Simulation summary

TASK predicts that interstitial O near the interface of amorphous HfO2 on amorphous In3GaZn2O8 (1.8 Å into the amorphous In3GaZn2O8 from interface 1, bonded to 1 Hf + 1 In + 1 O at charge +2, bonded to 2 Hf + 1 Zn at charge -2) (remark: one site in one model; its depth differs with its charge; the same calculation in HSE06 missed its lab check) has a defect effective U parameter centered on charge state +1 of 1.11 eV, a defect effective U parameter centered on charge state 0 of 1.10 eV and a defect effective U parameter centered on charge state -1 of -0.19 eV. DFT (r2SCAN) gives an O atom (bonded to 1 In and 2 Ga; 2.81 Å from the defect) at interstitial H (charge -1; as H on metal; nearest metals In at 1.9 Å, Ga at 2.4 Å, In at 2.6 Å, Ga at 2.9 Å and In at 3.0 Å) in amorphous indium gallium oxide with an atomic In:Ga ratio of 2:1 (remark: not checked against measurements; a learned potential made the glass; usually not the lowest form at this charge; without the cell's charged background, about 0.2 eV higher per unit of positive charge; with the core hole its sign may differ) an initial-state O 1s binding energy relative to the average for oxygen in the defect-free film of 0.03 eV and an O 1s BE shift (initial state only, same atom, defective minus pristine) of 0.03 eV. rev-vdW-DF2 predicts that the reaction cyclo[C(CCH3)CCHCHCH]* → cyclo[CCCHCHCH]* + CH3C* on Si-terminated CoSi2(111) (remark: this method missed its lab check) has a transition-state energy relative to the adsorbed reactant of 1.31 eV. harmonic transition-state theory on RPBE//rev-vdW-DF2 gives the reaction Ru(acac)* + H* → Ru* + Hacac* on Ru(10-15) (Hacac: acetylacetone (enol), acac: acetylacetonate) (remark: the saddle is only one stage's, and another may be higher; DFT didn't follow the whole path) a log₁₀(k1/s⁻¹), forward step, per site with θ = 1 for each adsorbed reactant, T = 200 °C of -5.6, a log₁₀(k1/s⁻¹), forward step, per site with θ = 1 for each adsorbed reactant, T = 300 °C of -2.3, a log₁₀(k1/s⁻¹), forward step, per site with θ = 1 for each adsorbed reactant, T = 400 °C of 0.1 and a lg(k_rev/s⁻¹) at 300 °C, site-normalised, unit coverages of 2.7. PBE0-D3(BJ) predicts that gaseous B(NH2)(NMe2)2 has an electric dipole moment of 0.54 D, a HOMO energy level of -5.71 eV, a calculated HOMO–LUMO gap of 5.47 eV, a zero point energy of 518.3 kJ/mol, a standard-state entropy at 298 K of 415 J/(mol K) and a harmonic frequency of the strongest IR band of 1558 1/cm. ωB97M-V without VV10//ωB97X-D3(BJ) gives gaseous InMe(SMe) (name: (methanethiolato)(methyl)indium) an electric dipole moment of 1.73 D. DFT (r2SCAN) gives a Ga atom (bonded to 4 O; 3.77 Å from the defect) at interstitial H (charge +1; as a hydroxyl; nearest metals Ga at 2.5 Å, Ga at 2.5 Å, Ga at 2.7 Å, Ga at 3.3 Å and Ga at 3.5 Å) in amorphous indium gallium oxide with an atomic In:Ga ratio of 1:2 (remark: such values missed their lab check; a learned potential made the glass) a ⁷¹Ga QCC (C_Q) of -12.0 MHz and a η (EFG) of 0.52. PBE0-D3(BJ)//ωB97X-D3(BJ) predicts that gaseous RuCl2(OH) (name: dichloro(hydroxo)ruthenium) (remark: not checked against measurements; a ground state's spin is unsure) has a vertical ionization energy of 9.42 eV, an adiabatic ionization energy (AIE) of 9.09 eV, an electron affinity (vertical) of 2.43 eV and an electron affinity E(optimized neutral) − E(optimized anion) of 2.85 eV. LAK + Boltzmann transport with a constant mean free path gives Sc₃TlC (Pm3̄m) (cell and coordinates from the r²SCAN meta-GGA) (remark: the same calculation in r2SCAN missed its lab check; its Fermi surface is small, so slight doping could change this greatly) a weak-field ordinary Hall coefficient at 295 K of -185 ×10⁻¹⁰ m³/C. B2GP-PLYP-D3(BJ)//ωB97X-D3(BJ) predicts that the gas-phase dissociative electron attachment e⁻ + V(O)Me → VO + CH3⁻ (remark: not checked against measurements) has a thermodynamic energy threshold E_thr at 0 K of 2.29 eV. r²SCAN+rVV10 on r²SCAN geometries predicts that one impact of a neutral 8 eV He atom on bare W(100) surface (incident along the normal, on a line that passes 0.46 Å from W at the top and 1.80 Å from W 1.5 Å below the top, slab at 0 K, at the moment of the greatest force on the projectile) (remark: not checked against measurements; one trajectory, not a mean) has an E_pot relative to the resting slab plus the isolated projectile of 7.12 eV. detailed balance with unit sticking on optB88-vdW//rev-vdW-DF2 predicts that H2O adsorbed on Si-terminated tetragonal WSi2(112) (remark: the same calculation in rev-vdW-DF2 missed its lab check on binding energies) has a log10(k_des/s⁻¹) at 200 °C of 11.3, a log10(k_des/s⁻¹) at 300 °C of 11.9 and a log10(k_des/s⁻¹) at 400 °C of 12.3.